Simulation summary

compound & space group & system & theory & result \\
\hline
Cu$_{4}$Sr$_{2}$AsSb$_{3}$ & P$\bar{4}$m2 & neutral Cu-site vacancy (VCu) (site 3 of 3), 30-atom simulation cell & r²SCAN & mean radial displacement of the defect's first coordination shell (positive outward) -0.028 angstrom; maximum host-atom displacement Δr$_{max}$ 0.174 angstrom \\
RuSr$_{3}$C$_{4}$ & C2/m & (010) facet, 9.4-Å-thick slab & HSE06 & work function Φ 3.4 eV \\
AlPtCa & P4/nmm & substitutional Sr on the Ca site (SrCa), substitution level 1/8 & PBEsol & energy of substitution 0.3 eV \\
Nb$_{2}$TiGe$_{6}$ & C222 & neutral Ge-site vacancy (VGe) (next to 5 Ge, 4 Nb and 1 Ti), 36-atom simulation cell & r²SCAN & mean radial displacement of the defect's first coordination shell (positive outward) -0.040 angstrom; maximum host-atom displacement Δr$_{max}$ 0.240 angstrom \\
In$_{12}$AgMg$_{3}$ & P4/mmm & substitutional Ga on the In site (GaIn) (site 2 of 5), doped with 8.33% gallium & r²SCAN & unit-cell edge length a 4.574 angstrom; cell parameter along the c axis 17.99 angstrom; avg. dopant–NN distance (12 neighbors) 3.121 angstrom; relative change in volume per atom -1.899 % \\
W$_{3}$Ti$_{2}$N$_{5}$ & P$\bar{6}$m2 & neutral N-site vacancy (VN) (site 3 of 3), 40-atom simulation cell & r²SCAN & mean radial displacement of the defect's first coordination shell (positive outward) -0.033 angstrom; maximum host-atom displacement Δr$_{max}$ 0.036 angstrom \\
IrNaK$_{2}$H$_{6}$ & Fm$\bar{3}$m & (110) facet, 5.7-Å-thick slab & r²SCAN+SOC & surface energy 0.5 J/m^2 \\
NaYTl2Cl6 & R-3 & (11-20) surface, 7.5 Å film & HSE06 & average nearest-neighbor distance 2.662 angstrom; film thickness (nucleus to nucleus) 7.005 angstrom; shortest interatomic distance 2.513 angstrom \\
Cu$_{5}$Co$_{2}$ & Immm & (100) facet, 3.7-Å-thick slab & PBEsol & magnetization M 0.5 μB per atom \\
VSe$_{2}$N$_{3}$Cl$_{2}$ & P$\bar{1}$ & - & rev-vdW-DF2 & orientationally averaged effective hole mass (harmonic average) 2.815 m0 \\
half-Heusler BiPdGd & - & (110) facet, 4.7-Å-thick slab & HSE06 & conduction band minimum below the vacuum level 3.1 eV \\
FeZr & Pm$\bar{3}$m & - & r²SCAN & near-Fermi-level density of states (DOS, window half-width ≈ 0.4 eV) 0.568 states/eV per atom \\
Fe$_{2}$Y$_{3}$B$_{2}$N$_{3}$ & I4/mmm & (100) facet, 5.1-Å-thick slab & PBEsol & average nearest-neighbor distance 1.901 angstrom; film thickness (nucleus to nucleus) 3.385 angstrom; shortest interatomic distance 1.380 angstrom \\
Hf$_{4}$SbAs$_{2}$P & P$\bar{6}$m2 & substitutional Pb on the Sb site (PbSb), substitution level 1/4 & r²SCAN & near-Fermi-level density of states (DOS, window half-width ≈ 0.4 eV) 0.307 states/eV per atom \\
MoW$_{3}$S$_{3}$Se$_{5}$ & P3m1 & neutral S-site vacancy (VS) (site 3 of 3), supercell size: 36 atoms, reference: pure elements & SevenNet-l3i5+D3(BJ) (machine-learned potential) & E$_{form}$ 3.4 eV \\
AlAgCo$_{2}$ & P3m1 & (11$\bar{2}$0) facet, 5.4-Å-thick slab & r²SCAN+rVV10 & near-Fermi-level density of states (DOS, window half-width ≈ 0.2 eV) 0.610 states/eV per atom; spin polarization P close to the Fermi level -45.74 %; largest single-site spin moment (m$_{max}$) 2.159 Bohr magnetons \\
rutile GeO2 & P42/mnm & Nb substituting for Ge, 1 in 8 & r²SCAN+D3(BJ) & total magnetic moment per cell 1 Bohr magnetons; largest single-site spin moment (m$_{max}$) 0.529 Bohr magnetons \\
In$_{2}$Ir$_{3}$Zr$_{2}$ & R$\bar{3}$m & substitutional Pt on the Ir site (PtIr) (11-fold site), doped with 16.7% platinum & r²SCAN & unit-cell edge length a 4.611 angstrom; cell parameter along the c axis 21.97 angstrom; avg. dopant–NN distance (11 neighbors) 2.914 angstrom; relative change in volume per atom 0.898 % \\
Zn$_{9}$Hf$_{2}$Sc & C2/m & (100) facet, 8.4-Å-thick slab & r²SCAN & near-Fermi-level density of states (DOS, window half-width ≈ 0.2 eV) 0.571 states/eV per atom \\
TaNb2Mo13 & P4/mmm & - & HSE06 & formation enthalpy -0.1 eV atom⁻¹ \\
Ag$_{2}$Co$_{2}$Ru$_{5}$Nb$_{3}$ & Pm & neutral interstitial C atom (C$_{i}$), 24-atom simulation cell & HSE06 & near-Fermi-level density of states (DOS, window half-width ≈ 0.4 eV) 0.433 states/eV per atom; spin polarization P close to the Fermi level -3.17 %; total magnetic moment per cell 4.849 Bohr magnetons; largest single-site spin moment (m$_{max}$) 1.907 Bohr magnetons \\
Al$_{5}$Ga$_{5}$CdO$_{16}$ & Cm & neutral Ga-site vacancy (VGa) (site 1 of 4), supercell size: 27 atoms, reference: pure elements & r²SCAN+D4 & E$_{form}$ 9.4 eV \\
Hf$_{4}$Sb$_{2}$AsP & P$\bar{3}$m1 & neutral antisite As on the P sublattice (AsP), supercell size: 32 atoms, reference: pure elements & PET-OMat-S (machine-learned potential) & E$_{form}$ 0.8 eV \\
ZrSnS3Se & P3m1 & La substituting for Zr (site 2 of 2), 1 in 6 & rev-vdW-DF2 & energy of substitution 0.2 eV \\